Simulation summary

According to rev-vdW-DF2, the reaction Ir(cod)(Cp)* → Ir(Cp)* + cod* on Ir(111) precovered with 7.4 O per nm² (1.61 nm² cell, cod: 1,5-cyclooctadiene) (remark: this method missed its lab check on clean surfaces' barriers; DFT didn't follow the whole path) has an activation barrier from the adsorbed reactant of 1.47 eV.
At the HSE06 on r2SCAN geometries level, an In atom (bonded to 6 O at 2.02 to 2.55 Å) in amorphous phase of In-Ga-Zn-O with 5:1:3 cation stoichiometry (defect-free, quenched sample 5) (remark: such values missed their lab check, which had only other elements; a learned potential made the glass) shows a quadrupole coupling C_Q of ¹¹⁵In of -213 MHz.
According to r2SCAN molecular dynamics, the recoil ejection of Mg from the surface of clean MgO(100) after replacing O with 2 Cl at 0.7 nm⁻² (kick along the outward normal to the Mg atom, which has 4 Mg-O and 1 Mg-Cl bonds to the surface and lies 2.45 Å below the highest atom, 1.41 nm² cell at 0 K) (remark: not checked against measurements) has an outward kinetic energy left to the Mg once it has escaped (estimated after a recoil of 12.66 eV) of 0.61 eV and an outward kinetic energy left to the Mg once it has escaped (estimated after a recoil of 14.89 eV) of 3.08 eV.
According to ωB97X-D3(BJ), the gas-phase oxidative-addition pathway from Ru(CH2CHCH2)2 + CH3CH2I to Ru(CH2CHCH2)2(C2H5)I has a Hirshfeld charge on the Ru in the first reactant of 0.36 e, a C-I distance (reacting bond in the second reactant) of 2.13 Å, a C-I Mayer bond order (reacting bond in the second reactant) of 1.03 and a Hirshfeld charge on the C at the reaction site in the second reactant of -0.08 e.
At the DFT (LDA) level, lanthanum- and yttrium-doped Pca2_1 HfO2 with the two dopants on 3.12% and 3.12% of the cation sites respectively and 1.56% of the O sites vacant for charge compensation (stress-free, one quasi-random Hf30LaYO63 cell) (remark: not checked against measurements) shows a Hill bulk modulus of 222 GPa and a Hill shear modulus of 111 GPa.
At the HSE06 on r2SCAN geometries level, a Zn atom (bonded to 4 O; 3.98 Å from the defect) at an O vacancy (charge +2; the missing O was bonded to 4 Zn; nearest metals Zn at 1.9 Å, Zn at 2.0 Å, Zn at 2.2 Å, Zn at 2.5 Å and Zn at 3.4 Å) in amorphous In-Ga-Zn oxide (In:Ga:Zn = 1:1:4) (remark: such values missed their lab check; a learned potential made the glass; includes a lasting rearrangement of the glass) shows a quadrupole coupling C_Q of ⁶⁷Zn of 50.2 MHz.
At the r2SCAN+rVV10 level, hydroxylated monoclinic ZrO2 (001) surface with 7.5 bridging OH/nm², after uptake of 7.5 HCl/nm² (1.07 nm² cell) (remark: a rebuilt layer, which a real surface needn't reach) shows a mean Bader charge (added H bonded to 1 O) of 0.64 e and a mean H-O bond length (added H bonded to 1 O) of 0.996 Å.
At the PBEsol on r2SCAN+rVV10 geometries level, a short-circuited TiC(110)/Hf0.5Zr0.5O2(001)/TiC(110) capacitor with a ferroelectric Pca2_1 film (8 cation planes thick, ordered alloy, rock-salt TiC strained to fit the film, single domain, polarization counted from cubic fluorite) (remark: the same calculation in r2SCAN+rVV10 missed its lab check; an electrode reconstructed; an interface reacted; includes any change in the interface's bonding) shows a change in the electron barrier on polarization switching (pointing away from the electrode minus toward it) of 0.51 eV.
At the r2SCAN+rVV10//rev-vdW-DF2 level, the reaction 1/2 [ScCl3]2(g) + 4 SiH3N(CH3)2(g) → ScSi(s) + 4 CH3NCH2(g) + 3 SiH3Cl(g) + 7/2 H2(g) (remark: this method missed its lab check, putting depositions too far uphill) shows an electronic reaction energy of 7.80 eV, a reaction free energy with each gas at 1 bar (200 °C) of 3.32 eV, a reaction free energy with each gas at 1 bar (300 °C) of 2.55 eV and a reaction free energy with each gas at 1 bar (400 °C) of 1.78 eV.
According to LAK ΔSCF on r2SCAN geometries, an O atom (neighbours Zn at 1.92 Å (which has 4 O), Ga at 2.07 Å (5 O), Zn at 2.24 Å (5 O), In at 2.30 Å (5 O), In at 2.34 Å (5 O); 2.88 Å from the defect) at an O vacancy (charge +2; the missing O was bonded to 3 In and 1 Zn; nearest metals In at 2.3 Å, In at 2.3 Å, In at 2.4 Å, Zn at 2.8 Å and Zn at 3.3 Å) in amorphous phase of In-Ga-Zn-O with 2:1:3 cation stoichiometry (remark: not checked against measurements; a learned potential made the glass; without the cell's charged background, about 0.2 eV higher per unit of positive charge) has a core-level O 1s binding-energy shift (relative to its element's mean in the defect-free film) of 0.19 eV.
According to r2SCAN+rVV10, polar orthorhombic (Pca21) HfO2 with La on 6.25% of the cation sites and Nb on 6.25% of the cation sites (clamped to the polar phase's (001) plane at +2% biaxial strain, in its own lowest orientation, one quasi-random Hf28La2Nb2O64 cell) (remark: not checked against measurements) has a shortest edge of the pseudocubic cell of 5.000 Å, a middle edge of the pseudocubic cell of 5.160 Å and a longest edge of the pseudocubic cell of 5.362 Å.
At the HSE06 ΔSCF on r2SCAN geometries level, a complex of F at the O position and Zr at the La position in hexagonal lanthanum sesquioxide (charge +2, on the O site with 6 La at 2.73 Å, atom: F with 5 La at 2.65 to 2.89 Å, 6 O at 2.96 to 3.18 Å and 1 Zr at 3.19 Å, part of the defect) (remark: such values missed their lab check, which had only other elements) shows a core-level F 1s binding-energy shift (relative to F on O's site at charge +1) of -0.13 eV.